Compound, Case, Theory, Remark, ⟨d_M–NH3⟩ for 1-coordinate surface NH3 [Å], Mean Bader charge of surface μ_1-NH3 [e], Mean surface M–(μ_2-O) bond distance [Å], Bader partial charge averaged over surface oxygen atoms bridging 2 cations [e], Mean surface M–(μ_3-O) bond distance [Å], Bader partial charge averaged over surface oxygen atoms bridging 3 cations [e]
"freestanding Hf0.5Zr0.5O2 membrane with (111) faces and 5 cation layers, derived from the monoclinic P21/c polymorph", "Hf and Zr in alternate planes, with 3 NH3 taken up on each face per 49 Å² cell", r2SCAN+rVV10, not checked against measurements, 2.40, 0.03, 2.05, -1.31, 2.13, -1.33